- Cu thermal ALD process [CuI]3/SiH(CH<sub>3</sub>)<sub>3</sub> on Cu(111), doses: 10 Pa for 2 s then 100 Pa for 10 s, with 5 s purges: a mean-field microkinetic model on rev-vdW-DF2 (worse than guessing on published processes) (remark: this model missed its lab check; growth may be false or begin too cold, as the functionals may put it too far downhill; self-limited growth; growth may be false, as a reactant would probably just condense) net Cu GPC at 100 °C 0.32 atoms/nm²